First-principles data

UReO6 (P21/m); r2SCAN+rVV10; average volume per atom 15.1 Å³/atom
Re<sub>3</sub>Se<sub>4</sub>Cl (P-1); r2SCAN+rVV10; average volume per atom 22.2 Å³/atom
Cu<sub>5</sub>FeRh<sub>6</sub>O<sub>13</sub> (Pmn2<sub>1</sub>); r2SCAN+U; average volume per atom 11.7 Å³/atom
La<sub>3</sub>WN<sub>5</sub> (P4/ncc), non-spin-polarized; r²SCAN; average volume per atom 16.2 Å³/atom
Th<sub>2</sub>PTe (R-3m); r2SCAN+rVV10; average volume per atom 28.1 Å³/atom
CuBeAlWN<sub>4</sub> (I-4); r²SCAN; average volume per atom 10.4 Å³/atom
SrMo2O5 (Cccm); r²SCAN; average volume per atom 11.7 Å³/atom
MnInAl2 (P42/mnm); r²SCAN; average volume per atom 18.3 Å³/atom